Calculated properties

## KCuGeS3 in C2/c
HSE results
calculated energy gap: 1.2 eV

## RbCu3O2 in C2/m
HSE results
mean atomic volume: 21 Å³ per atom